First-principles data

[HSEsol] intermetallic LaY4Au5, slab cut parallel to the (110) plane, thickness ~10 Å, Ag replacing the outermost Au atoms: calculated band gap = 0.0 eV
[HSE06+D3] lead zinc telluride PbZnTe2 [R3m]: calculated band gap = 1.2 eV
[HSE06] intermetallic Ca3Mg2Zn2, slab cut parallel to the (100) plane, around 11 Å in thickness, indices relative to the ordered structure's axes: calculated band gap = 0.0 eV
[r²SCAN] intermetallic Ba2CuZn (10-10) surface [P63/mmc], 7.7 Å thick layer: calculated band gap = 0.0 eV
[OFR2] intermetallic W2IrPt [P4/mmm]: calculated band gap = 0.0 eV
[PBEsol+DMFT] intermetallic RhIn2 (111) surface [Fm-3m], 10.9 Å thick layer: calculated band gap = 0.0 eV
[BLYP] strontium ruthenium iridium oxide Sr8RuIrO12 [R-3]: calculated band gap = 0.0 eV
[HISS] copper cobalt sulfide CuCoS2 [R-3m]: calculated band gap = 1.7 eV